[DFT-r2SCAN] Sr₂ZnAsP [Cmc2₁]: NLO coefficient d_powder = 10.6 pm/V, maximum second-order NLO coefficient d for co-polarized fundamental and SH waves = 22.8 pm/V, Miller's ratio = 0.023 pm/V